DFT results

With PET-OMat-S (machine-learned potential), we obtain for Bi replacing Cu in chalcopyrite CuBS₂ (site fraction 1/8) a substitution energy E_sub of 4.70 eV.

With HSE06 hybrid DFT, we obtain for Te replacing Ti in orthorhombic barium titanium oxide (site fraction 1/6) a substitution energy E_sub of 7.82 eV.

Calculations on Al replacing Sn in BaAg₂SnSe₃Te [P1] (site fraction 1/4) with HSE06 hybrid DFT (remark: doubtful: it includes the strain energy of another functional's geometry) yield a substitution energy E_sub of -0.93 eV.

Calculations on Ti substituting for W in SrWO4 [C2/c] (1 in 4) with r²SCAN+D3(BJ) (remark: doubtful: it includes the strain energy of another functional's geometry) yield a substitution energy E_sub of 3.07 eV.

With DFT (PBEsol), we obtain for Te replacing As in BaGe₂As₂ [P4₂mc] (site fraction 1/16) a substitution energy E_sub of 0.09 eV.

Calculations on Te substituting for P (site 1 of 3) in Ca2Ir3RhP4 [C222] (1 in 12) with r²SCAN+SOC (remark: doubtful: it includes the strain energy of another functional's geometry) yield a substitution energy E_sub of 2.75 eV.

Calculations on In substituting for Ge in BeAg2GeS4 [I-4] (1 in 4) with PET-OMat-S (machine-learned potential) yield a substitution energy E_sub of -0.10 eV.

Calculations on Sb replacing Si in β1-trinickel silicide (site fraction 1/8) with r2SCAN meta-GGA yield a substitution energy E_sub of 1.67 eV.